Simulation summary

Task: estimate the LDA (VWN) result for a nanosheet of Bi2SeTe2 (parallel-stacked bilayer, Te on top of Se).
Answer: calculated smallest direct gap 0.729 eV